Compound  Space group  Theory  Result
Ruddlesden–Popper Zr<sub>2</sub>Ba<sub>3</sub>O<sub>7</sub>  -  LDA  E<sub>f</sub> -3.7 eV per atom
NbTiGe<sub>2</sub>  Cmmm  r²SCAN  lattice parameter a 3.647 angstrom; lattice parameter b 4.744 angstrom; c 7.584 angstrom; mass per unit volume 7.239 g/cc; nearest-neighbor distance averaged over all atoms 2.613 angstrom; shortest Ge–X distance (X in the first shell) 2.594 angstrom